DFT results

Task: estimate the PBE result for trigonal MnCoPd in P3m1, No. 156.
Answer: volume 13.6 Å³ per atom

Q: What does PBE+D3(BJ) give for monoclinic WRe2SnTe8 in Pm, No. 6?
A: The volume is 25.4 Å³ per atom.

Task: estimate the rSCAN result for trigonal MgZn2O3 in P3m1, No. 156.
Answer: volume 11.8 Å³ per atom

Q: What does r2SCAN give for cubic Nb6PtAu in Pm-3, No. 200 ((001) plane strained biaxially by -0.8%)?
A: The volume is 17.3 Å³ per atom.

Task: estimate the PBE result for tetragonal La2ScAlO6 in P4/mmm, No. 123 (P = 4 GPa).
Answer: volume 12.0 Å³ per atom

Task: estimate the MACE-MPA-0+D3(BJ) (machine-learned potential) result for LaPb2NbO6 in Amm2 (-1.5% biaxial strain in the (001) plane).
Answer: volume 17.6 Å³ per atom

Task: estimate the MACE-MPA-0 (machine-learned potential) result for hexagonal GaBi5 in P-62m, No. 189.
Answer: volume 30.2 Å³ per atom

Task: estimate the MACE-MPA-0 (machine-learned potential) result for phenacite-type germanium nitride (+1.6% axial strain in the [0001] direction).
Answer: volume 12.7 Å³ per atom